DFT results

## ordered ZnTe₀.₂Se₀.₈ [#119]
DFT (r2SCAN) results
average self-force constant of Zn: 95 N/m
average self-force constant of Te: 142 N/m
average self-force constant of Se: 134 N/m

## LaGaSe₂ [#6]
r2SCAN+rVV10 results
average self-force constant of La: 123 N/m
average self-force constant of Ga: 87 N/m
average self-force constant of Se: 93 N/m

## BaSm₂S₄ [#62]
r2SCAN+rVV10 results
average self-force constant of Ba: 75 N/m
average self-force constant of Sm: 132 N/m
average self-force constant of S: 96 N/m

## Ag2MgSnTe4 [I-42m]
r2SCAN+rVV10 results
average self-force constant of Ag: 54 N/m
average self-force constant of Mg: 72 N/m
average self-force constant of Sn: 144 N/m
average self-force constant of Te: 103 N/m